First-principles data

DFT (PBEsol) gives hexagonal Zn2CdTe3 (No. 186) a compression modulus of 46 GPa.
BLYP gives LaB6 (Pm-3m) a compression modulus of 165 GPa. In experiments on LaB6 (Pm-3m), the bulk modulus is 163.2 GPa (single crystal, 300 K, from measured elastic constants, sound velocity).
DFT (PBEsol) gives rhombohedral GaYN2 (No. 166) a compression modulus of 186 GPa.
DFT (PBE) gives monoclinic Ga3In3As5Sb (No. 6) a compression modulus of 51 GPa.